DFT results

When Li2VGaO4 [P2/m] is calculated with SevenNet-0 (machine-learned potential), the shear modulus (Hill average) is 42.73 GPa and the Young's modulus (Hill average) is 113.0 GPa.